1. Ho$_5$O$_5$BrCl$_4$ in #130: HSE (remark: 4f levels left out) calculated band-gap energy 6.14 eV
2. LaIrGa in P4/nmm: GGA-PBE magnetization M 0.00 Bohr magnetons per atom